Computed values

| crystal | symmetry | system | theory | ionisation energy [eV] |
|---|---|---|---|---|
| C₃CaCd₂N₆ (0 1 0) | C2/m | 10.7 Å film | DFT-PBEsol | 5.37 |